Simulation summary

Calculations on Ni3Al5 in P4/mmm (-1% biaxial strain in the (001) plane) with DFT (PBEsol) yield a ΔE vs. the undeformed cell of 1.217 meV per atom and an average in-plane stress (tensile positive) of -1.229 GPa.
With MACE-MPA-0 (machine-learned potential), we obtain for AlB2-type vanadium diboride ((0001) biaxial strain, ε = -2%) a ΔE vs. the undeformed cell of 14.56 meV per atom and an average in-plane stress (tensile positive) of -15.37 GPa.
With DFT (PBEsol), we obtain for ordered Mg<sub>0.5</sub>Cd<sub>0.25</sub>Zn<sub>0.25</sub>O in No. 6 ((001) biaxial strain, ε = +1.6%) a ΔE vs. the undeformed cell of 2.919 meV per atom and an average in-plane stress (tensile positive) of 2.414 GPa.
With EAM (force field), we obtain for Fe2 Ni1 in No. 164 ((0001) biaxial strain, ε = -2%) a ΔE vs. the undeformed cell of 9.682 meV per atom and an average in-plane stress (tensile positive) of -7.192 GPa.
Calculations on InGaZnO<sub>4</sub> (IGZO) in No. 160 (uniaxially strained by -1.5% along [0001]) with PET-OMAD-S (machine-learned potential) yield a ΔE vs. the undeformed cell of 1.429 meV per atom and a stress along the uniaxial loading direction (positive for tension) of -2.602 GPa.
Calculations on SiO<sub>2</sub> (silica) in No. 180 ((0001) biaxial strain, ε = +1.2%) with non-SCC DFTB (tight binding) yield a ΔE vs. the undeformed cell of 1.610 meV per atom and an average in-plane stress (tensile positive) of 1.655 GPa.
Calculations on Al3 As1 P2 in No. 156 (uniaxially strained by -1.5% along [0001]) with DFT-LDA yield a ΔE vs. the undeformed cell of 2.166 meV per atom and a stress along the uniaxial loading direction (positive for tension) of -2.223 GPa.
Calculations on Ge2 Ni1 Pd1 in No. 11 (uniaxially strained by -2.25% along [010]) with DFT (PBEsol) (remark: doubtful) yield a ΔE vs. the undeformed cell of 2.110 meV per atom.
With PET-OMat-S (machine-learned potential), we obtain for As2 La1 Li1 V1 in No. 47 (biaxially strained by +3.6% in the (100) plane, cell otherwise fixed) a ΔE vs. the undeformed cell of 21.56 meV per atom and an average in-plane stress (tensile positive) of 4.466 GPa.
Calculations on cubic BaTiO3 in Pm-3m (-2.4% uniaxial strain along [110]) with DFT (PBE) yield a ΔE vs. the undeformed cell of 6.775 meV per atom and a stress along the uniaxial loading direction (positive for tension) of -6.882 GPa.
With r2SCAN+D3(BJ), we obtain for HfPtSe4 in P2/m (+1% biaxial strain in the (100) plane, other dimensions held) a ΔE vs. the undeformed cell of 2.053 meV per atom and an average in-plane stress (tensile positive) of 1.379 GPa.
Calculations on ordered InP<sub>0.5</sub>As<sub>0.5</sub> in No. 115 ((110) biaxial strain, ε = -1%) with GFN1-xTB (tight binding) yield a ΔE vs. the undeformed cell of 0.974 meV per atom and an average in-plane stress (tensile positive) of -0.593 GPa.